Computed values

monoclinic intermetallic Ba2Sr3Ca4 (space group #12) / r²SCAN / V/N 52 Å^3/atom
monoclinic Zn3MgSTe3 (space group #6) / SOGGA / V/N 26 Å^3/atom
tetragonal CsAgBr3 (cesium silver bromide) (space group #139) / PET-OMat-S (machine-learned potential) / V/N 35 Å^3/atom
monoclinic InAlB4N2Sb4 (space group #8) / r²SCAN / V/N 17 Å^3/atom